First-principles data

Crystal; System; Method; Remark; Segregation energy from an interstitial site in bulk W (negative if bound) (most stable site) [eV]
B at the bcc-W Σ17 (530)[001] symmetric tilt grain boundary; areal solute density 1/0.88 nm⁻²; PBEsol; the same calculation in r2SCAN missed its lab check; -3.86